First-principles data

| formula | space group | case | method | volume per atom [Å^3/atom] |
|---|---|---|---|---|
| Cu2Te2Tl | No. 139 | 1 GPa | DFT-PBE | 24.7 |
| As3Ga3PSb | No. 6 | - | GFN1-xTB (tight binding) | 22.9 |